Calculated properties

Task: estimate the DFT (r2SCAN) result for Mo3FeNi2C [Fd-3m].
Answer: volume 12.1 Å³ per atom

Q: What does r2SCAN+U give for HoCu3CrTi3O12 [No. 13]?
A: The shear modulus is 123 GPa and the Young's modulus is 314 GPa.

Q: What does hybrid DFT (HSE06) give for Zn2In3VO9 [No. 8]?
A: The theoretical least direct gap is 3.57 eV and the density is 6.28 g/cm³.

Q: What does r2SCAN+U give for Nb3V3O8 [No. 31]?
A: The largest atomic moment is 2.19 μB, the magnetisation is 0.00 T and the lead of parallel spins over the best other order is -140 meV per magnetic atom.

Task: estimate the r2SCAN+rVV10 result for KAu3SnSi2Te6 [R3].
Answer: shear modulus 6 GPa and Young's modulus 16 GPa

Task: estimate the strained cells' stresses (r2SCAN+rVV10) result for MgHg2CdTe4 [No. 121].
Answer: longitudinal modulus, as AMSET was given it 59 GPa

Task: estimate the DFT (r2SCAN) result for SrCaCoN2 [No. 12].
Answer: density 4.17 g/cm³, energy above competing phases 42 meV/atom and cohesive energy 4.35 eV/atom

Task: estimate the r2SCAN+rVV10 result for LiGaGe2Si5As2 [No. 157].
Answer: formation energy -0.16 eV per atom

Q: What does DFT (PBEsol) give for Au10Ga2Al33N35 [No. 156]?
A: The volume is 11.4 Å³ per atom.

Q: What does DFT (r2SCAN) give for the Ir6Sn5Bi(11-21) surface [No. 189]?
A: The surface energy is 1.54 J/m².

Q: What does r2SCAN+rVV10 give for TlScS2 [No. 194]?
A: The net magnetic moment is 0.00 μB per atom.

Q: What does DFT (PBEsol) give for BaCdSiS4 [No. 40]?
A: The formation energy is -1.19 eV per atom.